Calculations on trivalent Si center back-bonded to two Si atoms and one O atom near the interface of Si(001)/SiO₂/HfO₂ (0.6 Å into the Si from interface 1, the upper (001) face of Si against SiO2, total charge 0, reaction: Si• + H2S → Si-SH + H) with LC-ωPBE (remark: one path at one site in one model; the released atom ends up bonded, not free; not checked against measurements) yield an energy of the initial state with respect to the neutral dangling bond plus free H₂S of 0.98 eV and a final-state energy relative to the isolated neutral dangling bond and gas-phase H₂S of -0.13 eV.